Computed values

Task: estimate the r²SCAN result for Al1 O6 Ru1 Sr1 (No. 149) (T/K = 600).
Answer: frequency at 50% cumulative lattice thermal conductivity for 100 nm grains 65 1/cm and frequency at 90% cumulative lattice thermal conductivity for 100 nm grains 294 1/cm